DFT results

- ZnLu2S4 [Fd-3m]: PBEsol ρ 5.910 g/cm^3, average nearest-neighbor distance 2.440 Å, unit cell dimension a 10.69 Å, average distance from the Zn site to its 4 nearest neighbors 2.357 Å
- Mo2Rh [Fm-3m]: PBE ρ 9.136 g/cm^3, average nearest-neighbor distance 2.591 Å, unit cell dimension a 5.985 Å, average distance from the Rh site to its 8 nearest neighbors 2.591 Å